{"formula": "α-GaN", "case": "B–Mn defect pair (B_Ga–Mn_Ga), charge 0, C1 symmetry, local vibrational mode: the 3rd highest of 9", "xc": "DFT (r2SCAN)", "remark": "may lie within the host's longitudinal optical band", "isotopic shift Δν in the harmonic approximation (¹⁰B relative to ¹¹B at the B atom of the defect) [cm-1]": 13.0}
{"formula": "monoclinic HfO2", "sg": "#14", "case": "Ba–S defect pair (Ba_Hf–S_O), charge +4, at a 3-fold site of O, C1 symmetry, local vibrational mode: the highest of 3, mainly a stretch of O-S", "xc": "DFT (r2SCAN)", "remark": "its lab check passed, but had no case like this", "harmonic isotope shift for ³²S → ³⁴S at the S atom of the defect [cm-1]": -9.3, "harmonic wavenumber shift Δν for ¹⁸O-for-¹⁶O substitution at one oxygen atom 1.54 Å from the defect's sulfur [cm-1]": -31.2}